First-principles data

compound  symmetry  case  method  change in volume [%]
calcite-type ScBO3  R-3c  at 1.5 GPa  PBE  -0.947
Li2TiMoO6  P4/mmm  at 5 gigapascals  PBE  -2.633
MoReSe4  P-6m2  at 3 gigapascals  PBE+D3(BJ)  -4.754
Sr2CaTi3O9  P4/mmm  at 1.5 GPa  PBEsol  -0.784
VSi5C6  P-4m2  at 2.5 gigapascals  PBEsol  -1.118
yttrium tantalate (YTaO4)  P-4m2  at 3 gigapascals  PBEsol  -1.530
BaMgSe2  R-3m  at 2 GPa  PBE  -3.989
Zr2HfO6  I4/mmm  at 6 gigapascals  r²SCAN  -2.143
chalcopyrite AgGaS2  I-42d  at 1 GPa  PBEsol  -1.329
RbLiAu2  P4/mmm  at 2 gigapascals  PBEsol  -5.794
WC-type niobium nitride  -  at 2.5 gigapascals  PBE  -0.779
nitratine (NaNO3)  R-3c  at 4 GPa  PBEsol  -10.36
LiTi8O13  R-3  at 4 GPa  PBEsol  -2.206
wurtzite indium arsenide  P63mc  at 1 gigapascals  PBE  -1.958
PbSi4C3Ge2  R3m  at 8 gigapascals  r²SCAN+rVV10  -6.756
NiAgCu2In2  P-6m2  at 1.5 GPa  PBE  -1.339
GeSnSSe  R3m  at 4 GPa  PBEsol  -6.449
NbWS2Se2  P-6m2  at 0.5 gigapascals  PBE+D3(BJ)  -0.956
Cd3B2Ge3C2  P-6m2  at 6 gigapascals  r²SCAN  -5.427
InGaSb2  P3m1  at 3 GPa  PBEsol  -5.548
InGa3Te2Se2  P3m1  at 1 gigapascals  PBE+D3(BJ)  -3.208
NaSn2As2  R-3m  at 1 GPa  PBEsol  -2.512
AgLiCuS2  I-4m2  at 8 gigapascals  PBEsol  -9.142
YInAlN3  P4mm  at 6 gigapascals  PBEsol  -3.106